cubic AlLaSrGeO<sub>6</sub> [F-43m, no. 216]; r2SCAN; bulk modulus 203 GPa
tetragonal SnGaNi [P4/nmm, no. 129]; r2SCAN; magnetic moment 0.0 μB per atom
rhombohedral PdSb<sub>2</sub>P<sub>6</sub>O<sub>22</sub> [R-3, no. 148]; r2SCAN+rVV10; density 3.80 g/cm³; energy above competing phases 26 meV/atom; cohesive energy 4.96 eV/atom
orthorhombic Pt<sub>4</sub>Tm [Imma, no. 74]; r2SCAN; density 18.85 g/cm³; energy above competing phases 33 meV/atom; states at Fermi level 0.63 per eV per atom